Calculated properties

tetragonal Al4Ni2PtRu in P4mm, (110) facet, d_slab = 6.4 Å
functional: r2SCAN+rVV10
vacuum work function: 4.9 eV

CrIr5 in P-62m, (10-10) surface, 16.2 Å film
functional: r2SCAN-L
vacuum work function: 5.0 eV

delafossite CuGaO2 in R-3m, (10-10) surface, 4.3 Å film
functional: vdW-DF2
vacuum work function: 5.9 eV

tetragonal GaAuSr4 in P4/mmm, (110) facet, d_slab = 5.4 Å
functional: r²SCAN
vacuum work function: 2.5 eV

monoclinic Al5TaTi4 in P2/m, (110) facet, d_slab = 7.7 Å
functional: GGA-PBEsol
vacuum work function: 3.9 eV

ScPtSn in F-43m, (110) surface, 4.5 Å film
functional: BEEF-vdW
vacuum work function: 4.3 eV

orthorhombic Al5AuPtSr in Imm2, (100) facet, d_slab = 6.2 Å
functional: GGA-PBEsol
vacuum work function: 4.0 eV

NiCuAl in Cmcm, (001) surface, 7.6 Å film
functional: r²SCAN
vacuum work function: 4.8 eV

monoclinic Ti3Te4 in C2/m, (110) facet, d_slab = 7.1 Å
functional: GGA-PBEsol
vacuum work function: 4.4 eV

orthorhombic NbTaHf2O8 in Cmm2, (010) facet, d_slab = 10.2 Å
functional: GGA-PBEsol
remark: doubtful: a label or description may not fit the structure that was computed
vacuum work function: 3.6 eV

BaAg, (010) film, about 10 Å thick, with Cd for the outermost Ag
functional: GGA-PBEsol
vacuum work function: 2.8 eV

orthorhombic AlAu2 in Cmc21, (010) facet, d_slab = 8.9 Å
functional: HISS
vacuum work function: 4.7 eV

monoclinic TiCoScSi2 in C2/m, (010) facet, d_slab = 3.9 Å
functional: r²SCAN
vacuum work function: 4.1 eV

LaAu2In2 in I4/mmm, (100) surface, 8.7 Å film
functional: r²SCAN
vacuum work function: 4.1 eV

tetragonal Ni2Mn3 in P4/mmm, (110) facet, d_slab = 7.8 Å
functional: GGA-PBEsol
remark: doubtful
vacuum work function: 4.7 eV

tetragonal Al4Ni3Pt in I4/mmm, (100) facet, d_slab = 8.2 Å
functional: HISS
vacuum work function: 4.9 eV